Calculated properties

Cd1 Hg6 Pb1 Se8 (Pm) by sX-LDA (remark: doubtful: it includes the strain energy of another functional's geometry) -> ΔE_mix vs. Pmn21 CdHg3Se4 and Pmn21 PbHg3Se4 3.205 meV per atom